Calculated properties

Task: estimate the HSEsol result for GaNbO4 (P2/c).
Answer: calculated Eg 4.78 eV